DFT results

monoclinic Ti8C4N3 (#12) | PBEsol | E_form: -1.3 eV per atom
monoclinic Ag2HgSnTe2S2 (#5) | r2SCAN+rVV10 | E_form: -0.2 eV per atom